{"formula": "RbTbCdBr6", "sg": "P-31c", "xc": "HSE06 hybrid DFT", "remark": "4f levels left out", "theoretical lowest direct bandgap [eV]": 4.66}
{"formula": "C10H18I2O4Sn", "sg": "C2/c", "xc": "HSE06 hybrid DFT", "theoretical lowest direct bandgap [eV]": 4.73, "theoretical band gap in the presence of spin-orbit coupling [eV]": 4.56, "theoretical minimum direct band gap with spin-orbit coupling [eV]": 4.56}
{"formula": "Ra₃Mn₂RuO₉", "sg": "R3m, no. 160", "xc": "r2SCAN+U", "magnitude of the spin contribution to the manganese magnetic moment in the presence of SOC [μ_B]": 2.57, "magnitude of the spin contribution to the ruthenium magnetic moment in the presence of SOC [μ_B]": 1.06}
{"formula": "Nb₄GaSi", "sg": "P4/mcc, no. 124", "xc": "r2SCAN meta-GGA", "Nb 4d PDOS per atom integrated over occupied states": 4.2, "mean energy of the filled niobium 4d states measured from the Fermi level [eV]": -2.13, "Ga 4s PDOS per atom integrated over occupied states": 1.0, "mean energy of the filled gallium 4s states measured from the Fermi level [eV]": -7.25, "Ga 4p PDOS per atom integrated over occupied states": 2.3, "mean energy of the filled gallium 4p states measured from the Fermi level [eV]": -3.01}